Fe3GaAl2 in P4/mmm by PET-OMat-S (machine-learned potential) → bulk modulus 166 GPa